- AlF3, recoiling F atom, α-AlF3 structure, bonded to 2 Al, 176-atom cell at 0 K, kicked about 3° off [0001], 54° from pointing at a bonded neighbour, on a line that passes 0.8 Å from the F atom 4.1 Å ahead: r2SCAN molecular dynamics (remark: not checked against measurements) stored defect energy after relaxation (15.7 eV PKA) 5.45 eV, stored defect energy after relaxation (17.2 eV PKA) 5.53 eV
- gallium phosphide (space group #216), recoil event initiated on the gallium sublattice, primary knock-on atom with 4 bonds to P, given 14.3 eV of kinetic energy roughly 3° from [110], 38° from head-on with a bonded neighbor, aimed 0.2 Å wide of the Ga atom 3.9 Å ahead, one 144-atom simulation at 0 K: HSE06 on r2SCAN geometries (remark: not checked against measurements) total formation energy of the relaxed residual defects 6.54 eV